Calculated properties

r2SCAN+rVV10 predicts that the etch step *AlF2 + HCl(g) → *AlF2-Cl + H (on 1 O) (HCl splitting its H-Cl bond) on amorphous Al2O3 with 7.2 F per nm² (at a site with one Al that starts bonded to F at 1.65, F at 1.72, O at 1.79 and O at 1.82 Å, 1.11 nm² cell) (remark: not checked against measurements; one patch of a glass that a learned potential made; one site of one small amorphous model; the surface is metastable, as it has a lower form) has a ΔE‡ relative to the adsorbed reactants of 0.83 eV, an energy of the transition state with respect to the infinitely separated reactants of 0.15 eV and a reverse barrier height of 0.43 eV.

harmonic transition-state theory on optB88-vdW//rev-vdW-DF2 predicts that the elementary step N(CH3)2* → CH3NCH2* + H* at the Al/Rh-terminated (110) surface of RhAl (remark: the same calculation in rev-vdW-DF2 missed its lab check on barriers) has a log₁₀ of the forward rate constant k_f (s⁻¹) at 200 °C of 6.6, a log₁₀ of the forward rate constant k_f (s⁻¹) at 300 °C of 7.7, a log₁₀ of the forward rate constant k_f (s⁻¹) at 400 °C of 8.5 and a log10(k_rev/s⁻¹) at 300 °C, per site at unit coverages of 6.9.

PBEsol ΔSCF on r2SCAN+rVV10 geometries gives a surface Ru atom (bonded to 9 Ru, and to O of the adsorbate; 1.2 Å below the adsorbate-free surface's top heavy atom; one of 3 alike) beside reacted RuO4 (split into O2Ru (on Ru) and 2 × O (on Ru)) on O-precovered Ru(0001) (0.25 ML, hcp sites, 2×2) (θ = 0.99 nm⁻²) (remark: its lab check passed, but had no case like this; other products may be lower) a Ru 3d5/2 core-level binding energy relative to E_F (calibrated against one experimental peak) of 279.97 eV and an E_B(Ru 3d5/2) − E_B(substrate Ru 3d5/2) of -0.02 eV.

HSE06 on r2SCAN geometries predicts that an O atom (bonded to 1 In, 1 Ga and 2 Zn; 2.57 Å from the defect) at an O vacancy holding one H (charge -1; as H on metal; the missing O was bonded to 1 In, 1 Ga and 2 Zn; nearest metals Zn at 1.9 Å, Zn at 1.9 Å, In at 2.5 Å, Ga at 2.9 Å and In at 3.4 Å) in amorphous 1:1:2 indium-gallium-zinc oxide (remark: such values missed their lab check; a learned potential made the glass; it may ionize in a larger cell; metals trap two of the electrons, and in HSE06 such forms are almost never as stable as charge +1; includes a lasting rearrangement of the glass) has an oxygen-17 quadrupolar coupling C_Q of 2.58 MHz.